Within r2SCAN+rVV10, a Cl atom (bonded to Hf of the surface) of the adsorbed product of the step TiCl3* → TiCl2* + Cl* (earlier: TiCl4 dissociates at its bond to Cl) on clean (1̄11)-oriented monoclinic HfO₂ surface (surface concentration Γ = 0.76 nm⁻²) (remark: the product may have lower forms) is found to have a bond length Cl-Hf (to the surface) of 2.50 Å and a height above the adsorbate-free surface's top heavy atom of 0.9 Å.